crystal & case & functional & remark & result \\
\hline
SiO₂(101) (α-cristobalite, 4.9 single silanols/nm²) & band of the skeletal bend at N bonded to two C and Hf (mixed with the skeletal bend at Hf bonded to three N and two O; the lower in wavenumber of 2 such; 2 modes per cell) at the reacting site after the step O-H* + Hf(NEtMe)4 → O-Hf(NEtMe)3* + HNEtMe, 1.6 nm² cell & rev-vdW-DF2 & such values missed their lab check in r2SCAN+rVV10; the product may have lower forms; less sure, as it couples to atoms that were held & harmonic wavenumber (intensity-weighted mean) 419 cm-1 \\
clean Si(111)-2×2 with adatoms & band of the wag of SiH2 bonded to two Si (one mode per cell) at the reacting site after the step Si2H6(g) → Si2H5* + H* (at an adatom and the nearest rest atom (bare Si and bare Si)), 1.5 nm² cell & r2SCAN+rVV10 & the product may have lower forms & harmonic wavenumber 692 cm-1; harmonic wavenumber with D in place of H 536 cm-1 \\